HSE06 hybrid DFT predicts that Ba2ZnMoO6 (Fm-3m) has a calculated band gap of 3.62 eV.

r²SCAN+rVV10 predicts that LiBiF6 (lithium hexafluorobismuthate) (No. 148) has a mean electron effective mass of 1.29 electron masses.

r²SCAN+rVV10 gives TlBePS4 (No. 82) a density of 3.95 g/cm³, an energy above competing phases of 13 meV/atom and a cohesive energy of 3.80 eV/atom.

r²SCAN+rVV10 predicts that Be2(BO3)(OH) (P21) has a calculated band gap of 6.63 eV.

HSE06 hybrid DFT predicts that Ge2TeSeS2 (C2) has a calculated band gap of 2.02 eV.

evGW0 predicts that CaMgS2 (No. 166) has a calculated band gap of 4.87 eV.

DFT (PBE) gives the (110) La3Si2 surface (No. 127) a work function of 2.53 eV.

r2SCAN meta-GGA gives ZnNiO3 (No. 148) a formation energy of -1.20 eV per atom.

r2SCAN meta-GGA predicts that TmVO4 (I41/a) (remark: 4f moments left out) has a net magnetic moment of 0.00 μB per atom.

the learned potential PET-MAD, at its own relaxed structure and not DFT's predicts that YCu2As2 (No. 63) has a volume in a learned potential, at its own relaxed structure of 17.26 Å³ per atom, a formation energy in a learned potential, at its own relaxed structures of -0.713 eV per atom and an energy above rivals in a learned potential, at its own relaxed structures of 46 meV per atom.

r2SCAN meta-GGA gives Zn3S2F2 (Cm) a volume of 21.5 Å³ per atom.

r2SCAN meta-GGA gives BaReOsP2 (I-4m2) a net magnetic moment of 0.00 μB per atom.

HSE06 hybrid DFT predicts that NaAs4O6Br (P6/mmm) has a calculated least direct gap of 4.54 eV.

HSE06+D3 gives CuAlP2S6 (No. 147) a net magnetic moment of 0.00 μB per atom.

r²SCAN+U ΔSCF, scaled to measurement predicts that SrBr2 (strontium dibromide) (No. 164) has an estimated energy of Eu²⁺'s lowest 4f-5d absorption of 3.06 eV.

HSE (32% exact exchange) with Kumagai-Oba charge correction gives O-doped Al20Ga26In2N48 under +1.5% strain a (+/−) depth of -0.131 eV and an optical ionisation energy of 0.904 eV.